{"compound": "wurtzite-structure AlN with 41.7% of its cation sites occupied by Lu", "system": "stress-free, one quasi-random Al28Lu20N48 cell, lowest unconstrained path found for polarization reversal in 48 formula units", "method": "r2SCAN+rVV10", "VTS per cation [Å^3]": 25.49, "(c/a)_TS": 1.510, "calculated band-gap energy (at the transition state) [eV]": 2.95}
{"compound": "an isolated pair of neutral N and Nb atoms", "system": "lowest electronic state found, relative to the separate atoms", "method": "scalar-relativistic MP2", "remark": "not checked against measurements", "potential energy of interaction with the atoms 0.3 Å apart [eV]": 2350.7, "potential energy of interaction with the atoms 0.35 Å apart [eV]": 1599.1, "potential energy of interaction with the atoms 0.4 Å apart [eV]": 1123.8, "potential energy of interaction with the atoms 0.45 Å apart [eV]": 814.3, "potential energy of interaction with the atoms 0.5 Å apart [eV]": 605.2, "potential energy of interaction with the atoms 0.6 Å apart [eV]": 347.8}
{"compound": "a-In–Ga–Zn–O with cation ratio In:Ga:Zn = 3:1:2", "system": "Zn atom (bonded to 4 O; 3.63 Å from the defect) at interstitial H (charge +1; as a hydroxyl; nearest metals Zn at 2.4 Å, In at 2.5 Å, Ga at 2.6 Å, Ga at 2.9 Å and In at 2.9 Å)", "method": "LAK on r2SCAN geometries", "remark": "such values missed their lab check; a learned potential made the glass; includes a lasting rearrangement of the glass", "zinc-67 quadrupolar coupling C_Q [MHz]": 18.1}
{"compound": "hafnium lead carbide MAX phase", "method": "RPBE + Boltzmann transport", "remark": "the same calculation in r2SCAN missed its lab check", "a-axis phonon-limited resistivity at 673 K [micro-ohm cm]": 29.7, "c-axis phonon-limited resistivity at 673 K [micro-ohm cm]": 136, "average electrical resistivity over crystal directions at 673 K, phonon scattering only [micro-ohm cm]": 40.2}